First-principles data

α-cristobalite SiO2(101) with 2.4 OSiMe3 and 2.4 OH per nm², etch step (*O)Si(CH3)3 + HF(g) + H2O(g) → *OH + H2O(g) + SiF(CH3)3(g) (HF breaking the last Si-O back bond, with H2O as the proton's relay), 1.63 nm² cell by transition-state theory on ωB97M-V//r²SCAN+rVV10 with a CCSD(T) cluster correction (remark: r2SCAN+rVV10 missed its lab check on barriers) -> log10 of the kinetic constant in s⁻¹ for the adsorbed molecule passing over the barrier at 25 °C -18.2, log10 of the kinetic constant in s⁻¹ for the adsorbed molecule passing over the barrier at 250 °C -5.4, log10 of the kinetic constant in s⁻¹ for the adsorbed molecule passing over the barrier at 600 °C 1.4
Ge(001) 2×1 surface without co-adsorbates, reaction SbH2* → SbH* + H* (decomposition of an adsorbed fragment; the group's H moves to a surface Ge atom that is bonded to its site, and its Sb atom bonds to a surface Ge atom that is bonded to its site) at neighbouring atoms of two dimers in one row (Ge-SbH2 and Ge-H), cell cross-section 2.56 nm² parallel to the surface by transition-state theory on rev-vdW-DF2//r²SCAN+rVV10 (remark: r2SCAN+rVV10 missed its lab check on barriers; a state with two lone dangling bonds may have a lower, spin-polarized form) -> log10(k/s⁻¹) at 300 °C 10.9, log10(k/s⁻¹) at 400 °C 11.1, log10(k/s⁻¹) at 500 °C 11.2